Computed values

Crystal; Symmetry; Case; Method; Remark; Result
La₀.₇₅Ca₀.₂₅Ni₂Ge₂; I4/mmm, no. 139; random alloy; r²SCAN; -; "mixing energy per atom (ΔE_mix) 2.1 meV atom⁻¹; enthalpic interaction parameter 0.055 eV per shared site; ρ_calc 7.30 g/cm3; excess volume relative to Vegard's law 0.3 %"
Zr₀.₅₂₄Ti₁.₄₇₆Cu; I4/mmm, no. 139; random alloy; r²SCAN; -; "mixing energy per atom (ΔE_mix) 27.7 meV atom⁻¹; enthalpic interaction parameter 0.215 eV per shared site; ρ_calc 6.18 g/cm3; excess volume relative to Vegard's law 0.4 %"
Al₀.₂₀₈Ga₁.₇₉₂O₃; C2/m, no. 12; random alloy; r²SCAN; -; "mixing energy per atom (ΔE_mix) 1.5 meV atom⁻¹; enthalpic interaction parameter 0.040 eV per shared site; ρ_calc 5.71 g/cm3; excess volume relative to Vegard's law 0.0 %"
Cu₂GeTe₂.₂₆₇S₀.₇₃₃; Imm2, no. 44; random alloy; r2SCAN+rVV10; -; "mixing energy per atom (ΔE_mix) 28.7 meV atom⁻¹; enthalpic interaction parameter 0.310 eV per shared site; ρ_calc 5.87 g/cm3; excess volume relative to Vegard's law 0.0 %"
Sr₀.₁₂₅Ba₀.₈₇₅Cu₂O₂; I4₁/amd, no. 141; random alloy; r²SCAN; -; "mixing energy per atom (ΔE_mix) 0.9 meV atom⁻¹; enthalpic interaction parameter 0.039 eV per shared site; ρ_calc 5.94 g/cm3; excess volume relative to Vegard's law 0.0 %"
CuGa₀.₃₇₅Al₀.₆₂₅Se₂; I4̄2d, no. 122; random alloy; r²SCAN; -; "mixing energy per atom (ΔE_mix) 0.7 meV atom⁻¹; enthalpic interaction parameter 0.011 eV per shared site; ρ_calc 5.06 g/cm3; excess volume relative to Vegard's law 0.0 %"
Fe₁.₅W₀.₅B; I4/mcm, no. 140; random alloy; r²SCAN; -; "mixing energy per atom (ΔE_mix) 95.7 meV atom⁻¹; enthalpic interaction parameter 0.765 eV per shared site; net spin magnetic moment per atom 1.14 Bohr magnetons per atom; ρ_calc 10.25 g/cm3; excess volume relative to Vegard's law 2.0 %"
Zn0.857Pb0.143Se; F-43m; random alloy; r²SCAN; The cell didn't keep the structure that is given, since its atoms moved up to 1.3 Å from their sites, so its values are those of a distorted form; "mixing energy per atom (ΔE_mix) 39.2 meV atom⁻¹; enthalpic interaction parameter 0.640 eV per shared site; ρ_calc 5.62 g/cm3; excess volume relative to Vegard's law -1.9 %"
Y₅Ge₁.₅In₁.₅; P6₃/mcm, no. 193; random alloy; r²SCAN; -; "mixing energy per atom (ΔE_mix) 10.5 meV atom⁻¹; enthalpic interaction parameter 0.112 eV per shared site; ρ_calc 5.52 g/cm3; excess volume relative to Vegard's law 0.2 %"
As₂S₁.₈₇₅Se₁.₁₂₅; P2₁/c, no. 14; random alloy; r2SCAN+rVV10; -; "mixing energy per atom (ΔE_mix) 3.5 meV atom⁻¹; enthalpic interaction parameter 0.025 eV per shared site; ρ_calc 4.02 g/cm3; excess volume relative to Vegard's law 0.4 %"
Sr₀.₅Ca₀.₅V₄O₉; P4/n, no. 85; random alloy; r2SCAN+U; -; "mixing energy per atom (ΔE_mix) 1.4 meV atom⁻¹; enthalpic interaction parameter 0.080 eV per shared site; net spin magnetic moment per atom 0.00 Bohr magnetons per atom; ρ_calc 3.83 g/cm3; excess volume relative to Vegard's law -0.5 %"
Ta₅Si₁.₅Ge₁.₅; I4/mcm, no. 140; random alloy; r²SCAN; -; "mixing energy per atom (ΔE_mix) 2.4 meV atom⁻¹; enthalpic interaction parameter 0.025 eV per shared site; ρ_calc 13.58 g/cm3; excess volume relative to Vegard's law 0.0 %"
Mo₀.₀₄₈Sn₀.₉₅₂S₂; P3̄m1, no. 164; random alloy; r2SCAN+rVV10; -; "mixing energy per atom (ΔE_mix) 10.7 meV atom⁻¹; enthalpic interaction parameter 0.707 eV per shared site; net spin magnetic moment per atom 0.03 Bohr magnetons per atom; ρ_calc 4.38 g/cm3; excess volume relative to Vegard's law 0.7 %"
Zn₀.₂₅Ni₀.₇₅O; Fm3̄m, no. 225; random alloy; r2SCAN+U; -; "mixing energy per atom (ΔE_mix) 4.4 meV atom⁻¹; enthalpic interaction parameter 0.047 eV per shared site; ρ_calc 6.82 g/cm3; excess volume relative to Vegard's law 0.1 %"
As₀.₂₅Ga₁.₇₅O₃; C2/m, no. 12; random alloy; r²SCAN; -; "mixing energy per atom (ΔE_mix) 52.0 meV atom⁻¹; enthalpic interaction parameter 1.190 eV per shared site; ρ_calc 5.74 g/cm3; excess volume relative to Vegard's law -2.3 %"
Y₅Ge₀.₇₅Si₂.₂₅; P6₃/mcm, no. 193; random alloy; r²SCAN; -; "mixing energy per atom (ΔE_mix) -0.2 meV atom⁻¹; enthalpic interaction parameter -0.003 eV per shared site; ρ_calc 4.69 g/cm3; excess volume relative to Vegard's law 0.0 %"